DFT results

PtAg₃CuAl₃ (space group #99), cell parameters taken from PtNi₃CuAl₃ by r2SCAN => electronic density of states near the Fermi level (within about 0.2 eV) 0.196 states/eV per atom
TiWCN (space group #160), at 12 GPa by r2SCAN => electronic density of states near the Fermi level (within about 0.2 eV) 0.303 states/eV per atom, Fermi-surface average of vF 6.763 10⁵ m/s
Ge₃C (space group #156), under biaxial strain of +1.6% in the (0001) plane by WC => electronic density of states near the Fermi level (within about 0.2 eV) 0.183 states/eV per atom
LiCa₂Mg (space group #225), under biaxial strain of -1% in the (001) plane by PBE => electronic density of states near the Fermi level (within about 0.2 eV) 1.092 states/eV per atom, Fermi-surface average of vF 4.332 10⁵ m/s, strain energy 0.419 meV/atom, half-trace of the in-plane stress tensor (compression negative) -0.173 GPa
ZrBr (space group #166), under biaxial strain of +0.8% in the (0001) plane by PBE+D3(BJ) (remark: doubtful) => electronic density of states near the Fermi level (within about 0.2 eV) 0.188 states/eV per atom
AlTa₃ (space group #166) by BLYP => electronic density of states near the Fermi level (within about 0.2 eV) 0.827 states/eV per atom, Fermi-surface average of vF 4.496 10⁵ m/s
Ti₅AlI₂ (space group #139), uniaxial strain ∥ [001]: -3% by PBE+D3(BJ) (remark: doubtful: the average over energy may be far from the value at the Fermi level itself, and can even change the other way) => electronic density of states near the Fermi level (within about 0.2 eV) 1.026 states/eV per atom
KGdRu2S6 (space group P4/mmm) by PBEsol+U (remark: doubtful) => electronic density of states near the Fermi level (within about 0.2 eV) 0.918 states/eV per atom, spin polarisation of the electronic states near the Fermi level -4.73 %